DFT results

A surface O atom (bonded to H, and to Ge of the adsorbate; accepting an H bond from O, donating an H bond to O; 0.6 Å above the adsorbate-free surface's top heavy atom) beside reacted GeH2 (turned into GeH3O (with OH from the slab, on Si)) on low-cristobalite SiO2 (101) facet terminated by single silanols at 4.9/nm² (coverage 0.61 per nm²) was studied in r2SCAN on r2SCAN+rVV10 geometries (remark: other products may be lower), where its Bader charge of O (ground state) equals -1.26 e and its Bader charge of O (with the core hole, counting its charge) equals -0.81 e. Within r2SCAN on r2SCAN+rVV10 geometries, a surface O atom (bonded to H and 2 Al; 2.4 Å below the surface's top heavy atom; one of 3 alike) of a-Al2O3 with OH coverage of 7.2 nm⁻² (remark: one small patch, and a learned potential made the glass; the surface is metastable, as it has a lower form) is found to have a Bader charge of O (ground state) of -1.52 e, a Bader charge of O (with the core hole, counting its charge) of -0.93 e and a range of the initial-state O 1s shifts over the like atoms (highest less lowest) of 0.29 eV.